Simulation summary

crystal	symmetry	system	theory	remark	surface energy [J m-2]
UNiSb2	P4/nmm	(100) surface, 8.6 Å film	MACE-MPA-0 (machine-learned potential)	-	0.93
CuIn2PSe2	I-4m2	(100) surface, 10.3 Å film	r2SCAN+SOC	-	0.58
SrCaAuZn	Amm2	(010) surface, 8.6 Å film	PBEsol+D3	doubtful: it includes the strain energy of another functional's geometry	0.96
(110)-oriented Sc4RuPd3 surface	P4/mmm	6.8 Å film	r2SCAN	-	1.57